Compound & System & Theory & Isotropic hyperfine parameter a for ¹¹B [MHz] & Axial part b of the boron-11 hyperfine tensor (where A∥ = a + 2b) [MHz] & ¹¹B nuclear quadrupole coupling eQV_zz/h [MHz] & Voronoi spin population of the atom [electrons] \\
\hline
h-boron nitride & B-on-N antisite paired with a H interstitial, at the measured lattice, charge 0, spin 1/2, about Cs symmetry, nucleus: B with 3 N at 1.44 to 1.45 Å, 3.96 Å from the atom with the most spin, mean of 2 alike & DD-PBE0 on HSE06 geometries & 8.79 & 1.38 & 3.70 & 0.008 \\